formula; case; method; weight of Re-centered 6s orbitals in the vertical-ionization hole orbital [%]; weight of Re-centered 5d orbitals in the vertical-ionization hole orbital [%]; weight of O-centered 2p orbitals in the vertical-ionization hole orbital [%]; portion of the vertically ionised orbital falling outside the shells occupied in the free atoms [%]; rms radius of the hole orbital for vertical ionization [Å]
gaseous ReO2; name: rhenium dioxide; ωB97M-V//ωB97X-D3(BJ); 35; 32; 24; 8; 1.5